{"compound": "clinopyroxene CaZnGe2O6", "space_group": "C2/c", "system": "(110) surface, ending in GeO2 over O, from the bulk band edges", "method": "DFT (r2SCAN)", "ionization potential [eV]": 8.07}